According to r²SCAN, CaGaIn2Pd4 in R-3m (remark: metallic, and in good metals electrons carry most of the heat) has a bulk over shear modulus of 2.91, a longitudinal sound speed of 3.36 km/s, a transverse sound speed of 1.63 km/s, a mean sound speed of 1.83 km/s, a Debye temperature of 208 K and a minimum lattice thermal conductivity of 0.54 W/(m K). At the r²SCAN level, Hf2Ni12Si7 in P-3 (remark: metallic, and in good metals electrons carry most of the heat) shows a bulk over shear modulus of 2.68, a longitudinal sound speed of 6.01 km/s, a transverse sound speed of 3.00 km/s, a mean sound speed of 3.36 km/s, a Debye temperature of 436 K and a minimum lattice thermal conductivity of 1.3 W/(m K). According to r²SCAN, MgScZn4 in P6/mmm (remark: metallic, and in good metals electrons carry most of the heat) has a bulk over shear modulus of 1.58, a longitudinal sound speed of 4.92 km/s, a transverse sound speed of 2.88 km/s, a mean sound speed of 3.20 km/s, a Debye temperature of 372 K and a minimum lattice thermal conductivity of 0.91 W/(m K). At the r²SCAN level, Al2O7Sb2Tl2 in P-3m1 shows a bulk over shear modulus of 2.35, a longitudinal sound speed of 3.72 km/s, a transverse sound speed of 1.94 km/s, a mean sound speed of 2.17 km/s, a Debye temperature of 246 K and a minimum lattice thermal conductivity of 0.62 W/(m K). According to r²SCAN, AlMn3 in Pmmm (remark: metallic, and in good metals electrons carry most of the heat) has a bulk over shear modulus of 1.32, a longitudinal sound speed of 5.45 km/s, a transverse sound speed of 3.34 km/s, a mean sound speed of 3.69 km/s, a Debye temperature of 457 K and a minimum lattice thermal conductivity of 1.2 W/(m K). According to r²SCAN+rVV10, C11H18O3S2 in C2 has a bulk over shear modulus of 2.12, a longitudinal sound speed of 3.55 km/s, a transverse sound speed of 1.91 km/s, a mean sound speed of 2.13 km/s, a Debye temperature of 307 K and a minimum lattice thermal conductivity of 0.96 W/(m K). According to r²SCAN, InPt2Rh in P4/mmm (remark: metallic, and in good metals electrons carry most of the heat) has a bulk over shear modulus of 2.77, a longitudinal sound speed of 4.49 km/s, a transverse sound speed of 2.22 km/s, a mean sound speed of 2.49 km/s, a Debye temperature of 295 K and a minimum lattice thermal conductivity of 0.79 W/(m K). At the r²SCAN level, Cu3Sc2 in Fdd2 (remark: metallic, and in good metals electrons carry most of the heat) shows a bulk over shear modulus of 4.47, a longitudinal sound speed of 4.76 km/s, a transverse sound speed of 1.98 km/s, a mean sound speed of 2.24 km/s, a Debye temperature of 264 K and a minimum lattice thermal conductivity of 0.76 W/(m K). At the r²SCAN level, HfIn in P4/mmm (remark: metallic, and in good metals electrons carry most of the heat) shows a bulk over shear modulus of 1.78, a longitudinal sound speed of 4.05 km/s, a transverse sound speed of 2.30 km/s, a mean sound speed of 2.55 km/s, a Debye temperature of 274 K and a minimum lattice thermal conductivity of 0.62 W/(m K). At the r²SCAN level, Hf2Pd3Cu2 in C2/m (remark: metallic, and in good metals electrons carry most of the heat) shows a bulk over shear modulus of 2.74, a longitudinal sound speed of 4.51 km/s, a transverse sound speed of 2.24 km/s, a mean sound speed of 2.51 km/s, a Debye temperature of 300 K and a minimum lattice thermal conductivity of 0.80 W/(m K). According to r²SCAN, CrCuHfSe4 in Imma has a bulk over shear modulus of 2.33, a longitudinal sound speed of 4.25 km/s, a transverse sound speed of 2.22 km/s, a mean sound speed of 2.48 km/s, a Debye temperature of 265 K and a minimum lattice thermal conductivity of 0.62 W/(m K). At the r²SCAN+rVV10 level, RbCeMnSe3 in Cmcm shows a bulk over shear modulus of 2.27, a longitudinal sound speed of 2.89 km/s, a transverse sound speed of 1.52 km/s, a mean sound speed of 1.70 km/s, a Debye temperature of 162 K and a minimum lattice thermal conductivity of 0.34 W/(m K).